DFT results

Formula & Space group & Method & Remark & Maximum spin magnetic moment on a single atom [Bohr magnetons] \\
\hline
RbFeS$_2$O$_8$ & P-3 & LDA+U & not the ground state & 4.199 \\